Crystal; Symmetry; System; Functional; Result
Hg2 Te3 Zn1; Imm2, orthorhombic; -; LDA; volume 31.6 Å^3/atom
N5 Ti3 V2; R-3m, rhombohedral; uniaxial strain ε = +3% along [0001]; r²SCAN; "length of lattice vector a 2.942 Å; lattice parameter c 37.21 Å; density 5.635 g/cm^3; mean nearest-neighbour (NN) spacing 2.099 Å; smallest first-neighbour distance of nitrogen 2.092 Å; largest N–ligand distance in the first coordination shell 2.123 Å"
Nd2O2S; P-3m1; -; r²SCAN; magnetization M 1.20 Bohr magnetons per atom
Li1 Mg7; P-6m2, hexagonal; under biaxial strain of -0.5% in the (0001) plane; GGA-PBEsol; "electronic density of states near the Fermi level (within about 0.2 eV) 0.389 states/eV per atom; total energy per atom referenced to zero strain 0.462 meV per atom; mean in-plane normal stress in the tension-positive convention -0.416 GPa"